crystal & space group & case & method & remark & result \\
\hline
the reaction MoO2Br2* → MoO2Br* + Br* on Mo(110) precovered with 5.3 H per nm² & - & 1.12 nm² cell & harmonic transition-state theory on r²SCAN+rVV10//rev-vdW-DF2 & the same calculation in rev-vdW-DF2 missed its lab check on clean surfaces' barriers; it may split as it lands; may be too fast, as any rise to the separated fragments isn't counted & log10 kf(200 °C) in s⁻¹ 7.5; log10 kf(300 °C) in s⁻¹ 8.4; log10 kf(400 °C) in s⁻¹ 9.0 \\
bare (111) face of copper & - & (cyclopentadienyl)tris(dimethylamido)hafnium adsorbed, 0.88 nm² supercell, gas pressure 10 Pa & transition-state theory on r²SCAN+rVV10 & crowded by its periodic images & log10(θ) at adsorption-desorption equilibrium for the intact molecule, 250 °C, reactions ignored -4.8 \\
amorphous mixed oxide of indium, gallium and zinc in the atomic proportions 1:1:4 & - & Zn atom (bonded to 4 O at 1.94 to 1.99 Å) (the lower in coupling of 2 such), undefected host, quenched structure no. 3 & r²SCAN with semicore states & such values missed their lab check; a learned potential made the glass; the sign means little, as η is near 1 & ⁶⁷Zn quadrupolar coupling constant C_Q -12.7 MHz \\
gas-phase reaction Hf(N(CH3)2)4 → HfH(N(CH3)2)3 + CH3NCH2 & - & - & optB88-vdW//PBE0-D3(BJ) & the same calculation in ωB97M-V missed its lab check on main-group barriers; the saddle lies below the separated products & activation enthalpy at 298 K (one step) 161.2 kJ mol⁻¹ \\
a shorted capacitor of wurtzite Al0.67Sc0.33N (0001) on Pt(111) and under Al(111) & - & 8 cation planes thick, ordered alloy with zigzag chains of the rarer cation, fcc Pt and fcc Al strained to fit the film, abrupt single-domain model, polarized away from the top interface & LDA on r²SCAN+rVV10 geometries & the same calculation in HSE06 missed its lab check; an electrode reconstructed & conduction-band offset from the electrode Fermi level (P away from the interface) 0.79 eV; Φn (P pointing toward the interface) 1.88 eV; hole SBH at the interface on the tail side of the polarization vector 2.14 eV; EF − EV at the interface that the polarisation points towards 1.05 eV \\
InPdY & #189 & DFT-r2SCAN optimised crystal structure & r²SCAN with spin–orbit coupling + Boltzmann transport with a constant mean free path & the same calculation in r2SCAN missed its lab check; may not be converged; so anisotropic that a polycrystal's value can lie far from the mean & 295 K ordinary Hall coeff. (low field, B along a, − for electrons, + for holes) 0.323 ×10⁻¹⁰ m³/C; low-field ordinary Hall coefficient RH at 295 K for B ∥ c 7.38 ×10⁻¹⁰ m³/C; orientationally averaged weak-field ordinary Hall coefficient at 295 K 2.68 ×10⁻¹⁰ m³/C \\
NiAl & Pm-3m & - & r2SCAN & not checked against measurements & area-normalised bulk conductance in the ballistic limit ([010] direction, 300 K) 0.988 ×10¹⁵ S/m² \\
the reaction ZnF* → Zn* + F* on W(110) & - & - & harmonic transition-state theory on optB88-vdW//rev-vdW-DF2 & the same calculation in rev-vdW-DF2 missed its lab check on barriers & log10 kf(200 °C) in s⁻¹ 12.3; log10 kf(300 °C) in s⁻¹ 12.3; log10 kf(400 °C) in s⁻¹ 12.4; log₁₀(k_−1/s⁻¹), reverse step, per site with θ = 1 for each reacting adsorbate, T = 300 °C 10.2 \\
the reaction TiHBr3* → TiBr3* + H* on Al-terminated γ-TiAl(110) & - & - & RPBE//rev-vdW-DF2 & this method puts whole depositions too far uphill; may include the slab's own magnetism & reaction energy E_rxn, non-interacting separate adsorbates -0.05 eV \\
water-induced splitting of the Si–N linkage of Si(NH₂)(OH)₂-N(SiH₃)₂ (a molecular model of silicon nitride) in aqueous media & - & +3 explicit H2O, pure H2O, associative & ωB97M-V/C-PCM//B3LYP-D4 & this method missed its lab check; ωB97M-V's Si-N barriers are far below those from measured etch rates & Gibbs free energy barrier at 25 °C (largest rise from the reactants or any preceding minimum) 76.0 kJ mol⁻¹; log10 of the pseudo-first-order Eyring rate constant per bond in s⁻¹ at 25 °C in pure water -0.5 \\
O vacancy binding two H atoms in amorphous In-Ga-Zn-O (In:Ga:Zn = 2:1:1) & - & avg. over sites & HSE06 + transition-state theory with r²SCAN prefactors & a learned potential made the glass; not checked against measurements & log10 of the hop rate (s⁻¹) for the lowest-barrier H jump between metal atoms, charge state 0, 100 °C 6.0; log10 of the hop rate (s⁻¹) for the lowest-barrier H jump between metal atoms, charge state 0, 250 °C 8.0; log10 of the hop rate (s⁻¹) for the lowest-barrier H jump between metal atoms, charge state 0, 400 °C 9.2 \\
amorphous HfO₂ with 6.7 OH/nm² & - & reaction O-H* + Hf(NMe2)4 → O-Hf(NMe2)3* + HNMe2 (Hf(NMe2)4 = tetrakis(dimethylamido)hafnium) at a full inhibitor layer of methanesulfonic acid (bound by MeSO3H + OH* → CH3SO3* + H2O; 4.2 per nm²), less one molecule per cell,, 1.19 nm² surface unit cell & ωB97M-V//r²SCAN+rVV10 & not checked against measurements; one patch of a glass that a learned potential made; the reference layer relaxed to a lower form & reaction energy to the adsorbed products, relative to the separated reactants -0.98 eV \\